Computed values

| formula | symmetry | functional | ΔE_RPA relative to the competing phase mixture [meV atom⁻¹] |
|---|---|---|---|
| barium magnesium oxide (BaMgO2) | P3121 | the RPA on the rivals' mixture (on r2SCAN's orbitals) | 67 |
| NaHg2AlTe4 | I-42m | the RPA on the rivals' mixture (on r2SCAN's orbitals) | 27 |
| titanium cobalt germanide (TiCo6Ge6) | P6/mmm | the RPA on the rivals' mixture (on r2SCAN's orbitals) | -21 |
| Ti4MoN5 | I4/m | the RPA on the rivals' mixture (on r2SCAN's orbitals) | 28 |
| potassium hafnium titanium nitride (KHfTi2N4) | P21/m | the RPA on the rivals' mixture (on r2SCAN's orbitals) | 42 |
| TaGeAs | P4/nmm | the RPA on the rivals' mixture (on r2SCAN's orbitals) | -1 |
| MgSiTeO6 | P312 | the RPA on the rivals' mixture (on r2SCAN's orbitals) | 44 |
| Pt-Zn-Ga compound Pt2ZnGa | P4/mmm | the RPA on the rivals' mixture (on r2SCAN's orbitals) | 26 |
| γ-MoC | P-6m2 | the RPA on the rivals' mixture (on r2SCAN's orbitals) | -72 |
| HfTiN2 | R-3m | the RPA on the rivals' mixture (on r2SCAN's orbitals) | 19 |
| potassium scandium zirconium nitride (KSc4Zr3N8) | R-3m | the RPA on the rivals' mixture (on r2SCAN's orbitals) | -3 |